Computed values

PBE+D3(BJ) run on ReMoS2Se2 (Cm), nanosheet, 1 layer (remark: doubtful) finished: work function = 4.72 eV
DFT-PBE run on CoAgAl2 (P4/mmm), (110) surface, 4.1 Å film finished: work function = 4.46 eV
DFT-PBEsol run on Ta, (110) film, about 14 Å thick, with Ti for the outermost Ta finished: work function = 4.10 eV
DFT-r2SCAN run on NbZrHfN3(110) (I4mm), 8.9 Å film finished: work function = 2.34 eV
DFT (LDA) run on ordered ZrSi1.5Ge0.5(100) (C2), 6.7 Å film finished: work function = 4.30 eV
TPSS run on Sb3GaSe4Te2, bromine-on-selenium substitution (site 3 of 4) in a sheet, 1 in 8 (remark: doubtful) finished: work function = 4.39 eV
RPBE run on NiCoHfSi2(100) (I-4m2), 7.4 Å film finished: work function = 4.08 eV
DFT-PBEsol run on MoTiN(110) (Imma), 4.5 Å film finished: work function = 3.70 eV